DFT results

## LaLuO3 (P3m1), +1.6% isotropic strain within the (0001) plane
MACE-MPA-0 (machine-learned potential) results
volume: 14.9 Å³/atom